ordered SrTe0.5Se2.5 (space group Cmm2) | hybrid DFT (HSE06) | mean distance from Se to its nearest neighbour 2.451 Å
Ba2CaB2Se2S4 (space group P-1) | hybrid DFT (HSE06) | mean distance from Se to its nearest neighbour 1.967 Å
Sn2SeSC2N2F2 (space group Pmn21) | r2SCAN+rVV10 | mean distance from Se to its nearest neighbour 1.776 Å
YKSiSe4 (space group P21) | hybrid DFT (HSE06) | mean distance from Se to its nearest neighbour 2.261 Å
CaBa2B2Se3S3 (space group P1) | hybrid DFT (HSE06) | mean distance from Se to its nearest neighbour 1.955 Å
ordered Li3PTe3.5Se0.5 (space group Pm) | DFT-PBEsol | mean distance from Se to its nearest neighbour 2.249 Å | mean distance from Te to its nearest neighbour 2.462 Å
SrAs2Se3S (space group P1) | DFT (r2SCAN) | mean distance from Se to its nearest neighbour 2.412 Å
BaTa2Se6 (space group C2/m) | hybrid DFT (HSE06) | mean distance from Se to its nearest neighbour 2.460 Å
TaNa2CsSe2S2 (space group Fmm2) | DFT-PBEsol | mean distance from Se to its nearest neighbour 2.415 Å
BaSe2 (space group C2/c) | DFT-PBEsol | mean distance from Se to its nearest neighbour 2.445 Å
GaAgP2Se5S (space group P1) | HSE06+D3 | mean distance from Se to its nearest neighbour 2.191 Å
CaBa2B2Se5S (space group P1) | hybrid DFT (HSE06) | mean distance from Se to its nearest neighbour 1.946 Å
ordered YSe0.25S1.75 (space group P1) | hybrid DFT (HSE06) | mean distance from Se to its nearest neighbour 2.807 Å
As2OSe2 (space group C2/m) | HSE06+D3 | mean distance from Se to its nearest neighbour 2.399 Å
ordered Y3GaSe4.5S1.5 (space group P1) | hybrid DFT (HSE06) | mean distance from Se to its nearest neighbour 2.487 Å
Cd4BeSe2S3 (space group C2) | DFT (r2SCAN) | mean distance from Se to its nearest neighbour 2.276 Å | mean distance from S to its nearest neighbour 2.257 Å
Sn2SiSe2S2 (space group Cm) | hybrid DFT (HSE06) | mean distance from Se to its nearest neighbour 2.312 Å | mean distance from S to its nearest neighbour 2.093 Å
Cd2BaRb2SeS3 (space group Cm) | hybrid DFT (HSE06) | mean distance from Se to its nearest neighbour 2.580 Å | mean distance from S to its nearest neighbour 2.583 Å
Ba2SiSeS4 (space group Cm) | DFT-PBEsol | mean distance from Se to its nearest neighbour 2.231 Å | mean distance from S to its nearest neighbour 2.141 Å